Crystal; Space group; Method; Calculated least direct gap [eV]; Calculated band gap with spin-orbit coupling [eV]; expt.
TlGaSe2; I4/mcm; HSE06 hybrid DFT; 0.93; 0.72; TlGaSe2 (C2/c): band gap 1.93 eV (indirect)